Simulation summary

* CrCoRu (space group P21/m, no. 11): r2SCAN elastic constant (C46) 1.4 GPa
* Sc5HfPd6 (space group Immm, no. 71): r2SCAN elastic constant (C44) 43.6 GPa, elastic constant (C55) 29.7 GPa, elastic constant (C66) 42.2 GPa
* MnIr3Zn2 (space group Cmmm, no. 65): r2SCAN elastic constant (C44) 145 GPa, elastic constant (C55) 142 GPa, elastic constant (C66) 60.5 GPa
* SrHg3 (space group P63/mmc, no. 194): r2SCAN elastic constant (C11) 43.5 GPa, elastic constant (C12) 31.9 GPa, elastic constant (C13) 30.3 GPa, elastic constant (C33) 62.0 GPa, elastic constant (C44) 11.5 GPa
* CaVSi2O6 (space group C2/c, no. 15): r2SCAN+U elastic constant (C44) 64.7 GPa, elastic constant (C55) 48.1 GPa, elastic constant (C66) 85.2 GPa, elastic constant (C15) 21.4 GPa, elastic constant (C25) 9.2 GPa, elastic constant (C35) 33.7 GPa
* BiNiO(AsO4) (space group P-1): r2SCAN+U elastic constant (C44) 40.2 GPa, elastic constant (C55) 52.2 GPa, elastic constant (C66) 39.4 GPa, elastic constant (C14) 5.9 GPa, elastic constant (C15) -1.1 GPa, elastic constant (C16) 11.0 GPa
* Ba5Al5P (space group P-6m2, no. 187): r2SCAN elastic constant (C11) 61.2 GPa, elastic constant (C12) 17.5 GPa, elastic constant (C13) 17.0 GPa, elastic constant (C33) 73.0 GPa, elastic constant (C44) 15.7 GPa
* Ca3Pd4P4 (space group Immm): r2SCAN elastic constant (C44) 45.6 GPa, elastic constant (C55) 40.4 GPa, elastic constant (C66) 38.7 GPa
* Ti2VAl3 (space group Cmmm, no. 65): r2SCAN elastic constant (C44) 129 GPa, elastic constant (C55) 124 GPa, elastic constant (C66) 94.3 GPa
* one-dimensional long-period superstructure PdCu3 (space group P4/mmm, no. 123): r2SCAN elastic constant (C11) 213 GPa, elastic constant (C12) 142 GPa, elastic constant (C13) 151 GPa, elastic constant (C33) 209 GPa, elastic constant (C44) 92.8 GPa, elastic constant (C66) 76.9 GPa
* EuRhIn (space group Pnma): r2SCAN elastic constant (C44) 33.6 GPa, elastic constant (C55) 27.2 GPa, elastic constant (C66) 26.2 GPa
* ordered TaTe1.5S0.5 (space group P-1, no. 2): r2SCAN+rVV10 elastic constant (C45) -0.3 GPa, elastic constant (C46) 2.2 GPa, elastic constant (C56) -5.5 GPa
* TiNi4Al5 (space group P4/mmm, no. 123): r2SCAN elastic constant (C11) 225 GPa, elastic constant (C12) 121 GPa, elastic constant (C13) 136 GPa, elastic constant (C33) 206 GPa, elastic constant (C44) 133 GPa, elastic constant (C66) 115 GPa
* ErFe4Ge2 (space group Pnnm, no. 58): r2SCAN elastic constant (C11) 162 GPa, elastic constant (C12) 82.5 GPa, elastic constant (C13) 112 GPa, elastic constant (C22) 201 GPa, elastic constant (C23) 64.6 GPa, elastic constant (C33) 249 GPa
* Ca2HfTaP4 (space group P2/m, no. 10): r2SCAN elastic constant (C11) 185 GPa, elastic constant (C12) 45.2 GPa, elastic constant (C13) 60.2 GPa, elastic constant (C22) 184 GPa, elastic constant (C23) 60.4 GPa, elastic constant (C33) 169 GPa
* C24H26Cl2CoN4O16 (space group P-1, no. 2): r2SCAN+rVV10 elastic constant (C24) -1.2 GPa, elastic constant (C25) -3.4 GPa, elastic constant (C26) 7.4 GPa, elastic constant (C34) -5.3 GPa, elastic constant (C35) 2.9 GPa, elastic constant (C36) -1.7 GPa